DFT (r2SCAN) run on RuSiP3O11 (No. 167) finished: one-dimensional rms displacement of Ru atoms at 298 K = 0.065 Å, one-dimensional rms displacement of Si atoms at 298 K = 0.073 Å, one-dimensional rms displacement of P atoms at 298 K = 0.073 Å, one-dimensional rms displacement of O atoms at 298 K = 0.097 Å
DFT (r2SCAN) run on Cu2ZnSiSe4 (I-4) finished: one-dimensional rms displacement of Cu atoms at 298 K = 0.127 Å, one-dimensional rms displacement of Zn atoms at 298 K = 0.112 Å, one-dimensional rms displacement of Si atoms at 298 K = 0.088 Å, one-dimensional rms displacement of Se atoms at 298 K = 0.094 Å
DFT (r2SCAN) run on LaMg2TaN4 (No. 31) finished: one-dimensional rms displacement of La atoms at 298 K = 0.084 Å, one-dimensional rms displacement of Mg atoms at 298 K = 0.082 Å, one-dimensional rms displacement of Ta atoms at 298 K = 0.065 Å, one-dimensional rms displacement of N atoms at 298 K = 0.085 Å
DFT (r2SCAN) run on Zn2GaPN4 (No. 82) finished: one-dimensional rms displacement of Zn atoms at 298 K = 0.069 Å, one-dimensional rms displacement of Ga atoms at 298 K = 0.058 Å, one-dimensional rms displacement of P atoms at 298 K = 0.051 Å, one-dimensional rms displacement of N atoms at 298 K = 0.062 Å
r²SCAN+rVV10 run on ordered Ba0.5Sr0.5As (No. 189) finished: one-dimensional rms displacement of Ba atoms at 298 K = 0.101 Å, one-dimensional rms displacement of Sr atoms at 298 K = 0.102 Å, one-dimensional rms displacement of As atoms at 298 K = 0.106 Å
DFT (r2SCAN) run on BaFe2OS2 (No. 59) finished: one-dimensional rms displacement of Ba atoms at 298 K = 0.101 Å, one-dimensional rms displacement of Fe atoms at 298 K = 0.103 Å, one-dimensional rms displacement of O atoms at 298 K = 0.109 Å, one-dimensional rms displacement of S atoms at 298 K = 0.098 Å
DFT (r2SCAN) run on half-Heusler TaFeSb (No. 216) finished: one-dimensional rms displacement of Ta atoms at 298 K = 0.055 Å, one-dimensional rms displacement of Fe atoms at 298 K = 0.056 Å, one-dimensional rms displacement of Sb atoms at 298 K = 0.057 Å
r²SCAN+rVV10 run on Ba3LaYS6 (No. 167) finished: one-dimensional rms displacement of Ba atoms at 298 K = 0.099 Å, one-dimensional rms displacement of La atoms at 298 K = 0.089 Å, one-dimensional rms displacement of Y atoms at 298 K = 0.084 Å, one-dimensional rms displacement of S atoms at 298 K = 0.102 Å
r²SCAN+rVV10 run on ordered MgTe0.75S0.25 (No. 31) finished: one-dimensional rms displacement of Mg atoms at 298 K = 0.135 Å, one-dimensional rms displacement of Te atoms at 298 K = 0.126 Å, one-dimensional rms displacement of S atoms at 298 K = 0.118 Å
DFT (r2SCAN) run on LiRuF6 (No. 148) finished: one-dimensional rms displacement of Li atoms at 298 K = 0.143 Å, one-dimensional rms displacement of Ru atoms at 298 K = 0.105 Å, one-dimensional rms displacement of F atoms at 298 K = 0.139 Å
DFT (r2SCAN) run on SrSn4 (No. 63) finished: one-dimensional rms displacement of Sr atoms at 298 K = 0.123 Å, one-dimensional rms displacement of Sn atoms at 298 K = 0.134 Å
r²SCAN+rVV10 run on BaSnOTe (No. 62) finished: one-dimensional rms displacement of Ba atoms at 298 K = 0.106 Å, one-dimensional rms displacement of Sn atoms at 298 K = 0.116 Å, one-dimensional rms displacement of O atoms at 298 K = 0.109 Å, one-dimensional rms displacement of Te atoms at 298 K = 0.113 Å
DFT (r2SCAN) run on MnAlSi (No. 107) finished: one-dimensional rms displacement of Mn atoms at 298 K = 0.050 Å, one-dimensional rms displacement of Al atoms at 298 K = 0.063 Å, one-dimensional rms displacement of Si atoms at 298 K = 0.062 Å
DFT (r2SCAN) run on Na5PuO6 (No. 12) finished: one-dimensional rms displacement of Na atoms at 298 K = 0.123 Å, one-dimensional rms displacement of Pu atoms at 298 K = 0.067 Å, one-dimensional rms displacement of O atoms at 298 K = 0.090 Å
DFT (r2SCAN) run on Ca2ScVO6 (No. 14) finished: one-dimensional rms displacement of Ca atoms at 298 K = 0.088 Å, one-dimensional rms displacement of Sc atoms at 298 K = 0.067 Å, one-dimensional rms displacement of V atoms at 298 K = 0.070 Å, one-dimensional rms displacement of O atoms at 298 K = 0.081 Å
r²SCAN+rVV10 run on Tl4HgBr6 (No. 128) finished: one-dimensional rms displacement of Tl atoms at 298 K = 0.185 Å, one-dimensional rms displacement of Hg atoms at 298 K = 0.185 Å, one-dimensional rms displacement of Br atoms at 298 K = 0.153 Å